{"formula": "Zr36WAl17C18", "sg": "P-6m2", "xc": "r²SCAN", "energy of formation [eV per atom]": -0.70}
{"formula": "CrSi₂N₄", "sg": "P6₃/mmc", "xc": "r2SCAN+rVV10", "calculated least direct gap [eV]": 0.93}
{"formula": "CaAu₅Al", "sg": "I4̄m2", "case": "(110) face", "xc": "RPA, on RPBE's structures", "adsorption energy of CO in the RPA [eV]": -0.31}
{"formula": "Hf3SnN2", "sg": "P63/mmc", "xc": "r²SCAN", "shear modulus [GPa]": 113, "Young's modulus [GPa]": 282}